Simulation summary

manganese aluminum (space group P4/mmm, tetragonal), +3% uniaxial strain along [110], other dimensions held / WC / density of states within about 0.2 eV of the Fermi level 0.547 states/eV per atom / mean Fermi velocity 4.539 10⁵ m/s / spin polarisation near the Fermi level -40.79 % / largest spin moment on one atom 2.231 μB; vs experimental value: unstrained MnAl (τ, P4/mmm): ordered moment = 1.94 μB (for Mn)
C7H5Br2NO2 (space group P-1), -3% uniaxial strain along [001] / MN12-SX / calculated smallest direct gap 3.796 eV